Calculated properties

DFT-r2SCAN gives H interstitial in amorphous InGaZnO4 (cooling rate 3 K/ps) (charge +1, as a hydroxyl whose O is bonded to Zn at 2.05 Å, Zn at 2.08 Å, In at 2.34 Å, with the next O 2.37 Å from H) (remark: a learned potential made the glass; this method's wavenumbers just missed their lab check) a harmonic O-H stretch wavenumber of 3631 cm-1, a O-H bond length of 0.973 Å and a Bader charge of H of 0.58 e.
DFT-PBEsol predicts that the band of the C-C stretch of CH bonded to two C and Ru (mixed with the skeletal bend at Ru bonded to five C and two O; the lower in wavenumber of 2 such; one mode per cell) at the reacting site after the step O-H* + RuCp2 → O-Ru(C5H5)* + CpH on low-cristobalite SiO2(101) (single-silanol coverage: 4.9 nm⁻²) (1.6 nm² cell) (remark: such values missed their lab check in r2SCAN+rVV10; the product may have lower forms) has a harmonic wavenumber of 1106 cm-1.